First-principles data

Q: What does DFT-HSE06 give for Zn on Mg's site in CsMgH3 (space group R-3m) (site 3b at 0 0 0.5)?
A: The transition level ε(0/+2) measured from the VBM is 1.79 eV and the transition level ε(0/+2) measured down from the CBM is 1.89 eV.

Task: estimate the DFT-HSE06 result for an aluminum interstitial in Sr3Al2As4 (space group C2/c, no. 15).
Answer: transition level ε(+2/+3) measured from the VBM 0.86 eV, transition level ε(+2/+3) measured down from the CBM 0.91 eV, transition level ε(+1/+2) measured from the VBM 0.90 eV, transition level ε(+1/+2) measured down from the CBM 0.88 eV, transition level ε(0/+1) measured from the VBM 1.32 eV and donor ionization energy (0/+1) 0.46 eV

Task: estimate the DFT-r2SCAN result for a (010)-oriented surface of CsZn2HP2O8 (space group Cmce, no. 64) (half a layer of CsH termination above O, from the bulk band edges).
Answer: valence band maximum below the vacuum level 5.80 eV

Task: estimate the r2SCAN with HSE06 band edges result for a selenium-on-arsenic substitution in skutterudite IrAs3 (in the growth that favours it most) (remark: further charges may be stable).
Answer: defect formation energy with EF halfway between the VBM and CBM 0.62 eV

Q: What does r2SCAN with HSE06 band edges give for SrNb2O4 (space group Pbcm, no. 57)?
A: The p-type doping limit above the VBM is -1.83 eV and the n-type Fermi-level limit below the conduction band edge is 0.39 eV.

Task: estimate the DFT-r2SCAN result for a (0001)-oriented surface of Ba3(BO3)P (space group P6_3/mmc, no. 194) (half a layer of P termination above Ba).
Answer: occupied surface-state energy referenced to the valence band top 0.84 eV, unoccupied surface-state depth (Ec − Ess) 0.60 eV and average surface stress (fxx + fyy)/2 (positive in tension) -0.3 N/m

Task: estimate the DFT-HSE06 result for hydrogen at an interstitial site in ScInF4 (space group C2/c, no. 15) (remark: further charges may be stable).
Answer: transition level ε(-1/+1) measured from the VBM 1.83 eV and transition level ε(-1/+1) measured down from the CBM 1.85 eV

Task: estimate the DFT-r2SCAN result for a (010)-oriented surface of Nd2AuP2O (space group C2/m, no. 12) (Nd2AuP2O termination above Nd2AuP2O).
Answer: outward shift δz of outer Au atoms with respect to mid-slab -0.30 Å, outward shift δz of outer P atoms with respect to mid-slab 0.20 Å and outward shift δz of outer O atoms with respect to mid-slab -0.06 Å

Q: What does DFT-r2SCAN give for the (010) surface of CuAlTeSe (space group Cc) (ending in Cu over AlTeSe)?
A: The computed forbidden gap width at the crystal surface is 1.15 eV.

Q: What does r2SCAN with HSE06 band edges give for a missing molybdenum atom in MgMo3S4 (space group P-1, no. 2) (site 2i at 0.46 0.1 0.77) (remark: further charges may be stable)?
A: The emission FWHM at 300 K for electron capture in charge state 0 is 0.20 eV.

Task: estimate the DFT-r2SCAN result for a (110)-oriented surface of trirutile-type Bi2MgO6 (3 O termination above Bi4Mg2O6, from the bulk band edges).
Answer: electron affinity (EA) 7.81 eV

Task: estimate the r2SCAN with HSE06 band edges result for interstitial O in Mg2TiO4 (space group P4122) (in the growth that favours it most) (remark: further charges may be stable).
Answer: defect formation energy with EF halfway between the VBM and CBM 2.76 eV

Task: estimate the DFT-r2SCAN result for the (102) surface of Be2SeS (space group I-42d) (ending in Be2SeS over Be2SeS).
Answer: unoccupied surface-state depth (Ec − Ess) 0.31 eV and average surface stress (fxx + fyy)/2 (positive in tension) 0.4 N/m

Q: What does DFT-r2SCAN give for a (021)-oriented surface of PdSeO4 (space group C2/c, no. 15) (O termination above half a layer of Pd and Se)?
A: The electron work function is 7.28 eV.

Q: What does DFT-HSE06 give for a (110)-oriented surface of Al2GeO5 (space group Pnnm, no. 58) (2 O termination above half a layer of Al2Ge2O2 and O, from the bulk band edges)?
A: The electron affinity (EA) is 4.71 eV.

Task: estimate the DFT-HSE06 result for a random mixed crystal of LuV0.75Co0.25O3 (space group Pnma, no. 62).
Answer: computed bandgap energy 1.70 eV